Simulation summary

[harmonic transition-state theory on r2SCAN+rVV10//rev-vdW-DF2] surface reaction H2O(ads) + F(ads) → HF(ads) + OH(ads) on Rh(111) bearing 11.9 preadsorbed F per nm², supercell area of 1.01 nm² (remark: the same calculation in rev-vdW-DF2 missed its lab check on clean surfaces' barriers; the barrier may be too low, as DFT didn't follow the whole path; the slab's lower magnetic state isn't used): log10 of the forward reaction rate per site in s⁻¹ at unit coverages and 200 °C = 3.6, log10 of the forward reaction rate per site in s⁻¹ at unit coverages and 300 °C = 5.2, log10 of the forward reaction rate per site in s⁻¹ at unit coverages and 400 °C = 6.4
[harmonic transition-state theory on RPBE//rev-vdW-DF2] reaction Ru(cymene)(tmm)* + O* → Ru(cyclo[C(C(CH3)2)CHCHC(CH3)CHCH])(tmm)* + OH* on Ru(0001) precovered with 7.5 O per nm², 1.59 nm² cell, cymene: p-cymene, tmm: trimethylenemethane (remark: may be too fast, as any rise to the separated fragments isn't counted): log10 of the forward reaction rate per site in s⁻¹ at unit coverages and 200 °C = 6.3, log10 of the forward reaction rate per site in s⁻¹ at unit coverages and 300 °C = 7.6, log10 of the forward reaction rate per site in s⁻¹ at unit coverages and 400 °C = 8.5
[harmonic transition-state theory on RPBE//rev-vdW-DF2] reaction Ir(cyclo[CH2CH2CHCHCH2CHCHCH])(Cp)* → Ir(Cp)* + cyclo[CH2CH2CHCHCH2CHCHCH]* on Ir(100) (remark: an adsorbate's ring lies on the surface, and has nearly left its metal; a much lower path may exist; an earlier saddle may be higher): 200 °C forward rate constant, log10(k/s⁻¹) = -1.0, 300 °C forward rate constant, log10(k/s⁻¹) = 1.5, 400 °C forward rate constant, log10(k/s⁻¹) = 3.2